At the DFT-r2SCAN level, α-SnS [Pnma, orthorhombic] (at 4.5 GPa) shows a calculated band gap of 0.6 eV. When SnS (orthorhombic, Pnma) at ambient pressure is measured, the band gap is 1.08 eV. According to r2SCAN+D3(BJ), ZrSe$_{3}$ [P2$_{1}$/m, monoclinic] (+1.5% biaxial strain in the (001) plane) has a calculated band gap of 0.8 eV. Measurements on unstrained ZrSe3 (ZrSe3 type, P21/m) find an optical gap of 1.25 eV. At the r2SCAN+SOC level, Pd$_{3}$WMo$_{2}$Hf$_{6}$ [Cmmm, orthorhombic] shows a calculated band gap of 0.0 eV. According to vdW-DF-cx, SrLaAg2Si2 [P-3m1] has a calculated band gap of 0.0 eV. At the PBEsol0 level, AlB$_{2}$N$_{3}$ [Cm, monoclinic] shows a calculated band gap of 4.7 eV. At the DFT-HSE06 level, ordered Zn$_{0.5}$Hg$_{0.5}$S [Pmn2$_{1}$, orthorhombic] shows a calculated band gap of 1.5 eV. According to r2SCAN+rVV10, BiSF [P6$_{3}$mc, hexagonal] has a calculated band gap of 1.9 eV. At the DFT (LDA) level, Al$_{3}$AsSb$_{2}$ [P3m1, trigonal] (at 2 GPa) shows a calculated band gap of 0.5 eV. At the DFT-PBEsol level, Ir$_{5}$Fe [Cmmm, orthorhombic] (-1.2% uniaxial strain along [100]) shows a calculated band gap of 0.0 eV. According to HSE03, ordered In$_{0.25}$Ga$_{0.75}$P$_{0.5}$As$_{0.5}$ [Pm, monoclinic] has a calculated band gap of 1.0 eV. At the RS-DDH level, Cu$_{2}$BeBrCl$_{3}$ [Cm, monoclinic] shows a calculated band gap of 4.9 eV. At the AM05 level, Ag$_{2}$Cs$_{3}$I [P4/mmm, tetragonal] shows a calculated band gap of 0.3 eV.